Calculated properties

hexagonal YScCTe [P6₃mc] | DFT (PBEsol) | ρ_calc 5.797 g/cm^3 | avg. NN distance r_NN 2.561 Å | unit cell dimension a 3.662 Å | c-axis length 13.49 Å | mean distance d_avg of the 6 nearest atoms from the Te site 3.006 Å
tetragonal GaAl₂As₂Bi [I4̄m2] | DFT (r2SCAN) | ρ_calc 5.207 g/cm^3 | avg. NN distance r_NN 2.524 Å | unit cell dimension a 4.165 Å | c-axis length 17.74 Å | mean distance d_avg of the 4 nearest atoms from the Bi site 2.679 Å
orthorhombic Rb₄SnPbAs₄ [I222] | hybrid DFT (HSE06) | ρ_calc 4.236 g/cm^3 | avg. NN distance r_NN 3.018 Å | unit cell dimension a 7.105 Å | lattice parameter b 7.558 Å | c-axis length 14.12 Å | average distance d_avg from Sn to the 4 nearest atoms 2.641 Å
tetragonal Ni₂AuZn₃ [P4/mmm] | DFT (r2SCAN) | ρ_calc 10.89 g/cm^3 | avg. NN distance r_NN 2.529 Å | unit cell dimension a 2.749 Å | c-axis length 10.30 Å | average first-shell bond length around the Zn site 2.694 Å
trigonal Na₃Ta₂BiO₉ [P3̄m1] | hybrid DFT (HSE06) | ρ_calc 6.852 g/cm^3 | avg. NN distance r_NN 2.135 Å | unit cell dimension a 5.633 Å | c-axis length 6.913 Å | mean distance d_avg of the 12 nearest atoms from the Na site 2.819 Å
tetragonal HfZrV₂Si₂ [I4mm] | DFT (r2SCAN) | ρ_calc 7.357 g/cm^3 | avg. NN distance r_NN 2.614 Å | unit cell dimension a 3.677 Å | c-axis length 14.29 Å | mean distance d_avg of the 8 nearest atoms from the V site 2.586 Å
A15 V3Pb [Pm-3n] | DFT (r2SCAN) | ρ_calc 9.617 g/cm^3 | avg. NN distance r_NN 2.569 Å | unit cell dimension a 4.991 Å | mean distance d_avg of the 12 nearest atoms from the Pb site 2.790 Å; vs expt.: a = 4.937 Å (A15)
tetragonal Sc₆CuAuIn₄ [I4/mmm] | DFT (r2SCAN) | ρ_calc 6.515 g/cm^3 | avg. NN distance r_NN 2.982 Å | unit cell dimension a 4.717 Å | c-axis length 22.67 Å | average distance d_avg from Au to the 8 nearest atoms 2.868 Å | average distance d_avg from Cu to the 8 nearest atoms 2.868 Å
tetragonal LiAgSc₂S₄ [I4̄] | DFT (r2SCAN) | ρ_calc 2.941 g/cm^3 | avg. NN distance r_NN 2.464 Å | unit cell dimension a 5.726 Å | c-axis length 11.47 Å | mean distance d_avg of the 4 nearest atoms from the Sc site 2.447 Å
rhombohedral CuGe₄SSe₄ [R3m] | DFT (PBEsol) | ρ_calc 5.562 g/cm^3 | avg. NN distance r_NN 2.534 Å | unit cell dimension a 3.791 Å | c-axis length 50.51 Å | mean distance d_avg of the 3 nearest atoms from the Cu site 2.201 Å
tetragonal LiY₂Ag [P4/mmm] | DFT (r2SCAN) | ρ_calc 4.892 g/cm^3 | avg. NN distance r_NN 3.160 Å | unit cell dimension a 3.685 Å | c-axis length 7.315 Å | mean distance d_avg of the 14 nearest atoms from the Li site 3.422 Å
trigonal BaLuO₆Cl [P312] | DFT (r2SCAN) | ρ_calc 5.545 g/cm^3 | avg. NN distance r_NN 1.853 Å | unit cell dimension a 5.304 Å | c-axis length 5.455 Å | mean distance d_avg of the 6 nearest atoms from the Cl site 1.687 Å